* Si-terminated hexagonal MoSi2(10-11) surface with a layer of adsorbed H atoms, cell cross-section 1.07 nm^2: rev-vdW-DF2 work function of the adsorbate-covered surface at 0.9 per nm² 4.95 eV, mean Bader charge per adsorbate at 0.9 per nm² -0.57 e, work function of the adsorbate-covered surface at 3.7 per nm² 4.73 eV, mean Bader charge per adsorbate at 3.7 per nm² -0.58 e, work function of the adsorbate-covered surface at 5.6 per nm² 4.82 eV, mean Bader charge per adsorbate at 5.6 per nm² -0.59 e
* MoP (P-6m2), free-standing 0.48 nm thick (0001) film, 3 atomic layers, both faces Mo-terminated: PBEsol on rescaled r2SCAN geometries (remark: this method missed its lab check on elements' work functions) electron work function 4.46 eV
* NH2 adlayer/ε-TaN(10-11) (N-terminated), cell cross-section 1.12 nm^2: rev-vdW-DF2 (remark: lies above a mixture of thinner and denser layers in rev-vdW-DF2) work function of the adsorbate-covered surface at 5.4 per nm² 3.18 eV, mean Bader charge per adsorbate at 5.4 per nm² -0.55 e
* H-covered Rh(111) at a coverage of 5.4 H atoms/nm², starting from the clean surface, 0.75 nm^2 surface supercell: rev-vdW-DF2//r2SCAN+rVV10 (remark: its electronic state is in doubt; r2SCAN+rVV10 missed its lab check on level shifts; r2SCAN+rVV10's magnetism here may be an artefact) electronic work function 5.50 eV, ΔΦ relative to the unmodified surface 0.05 eV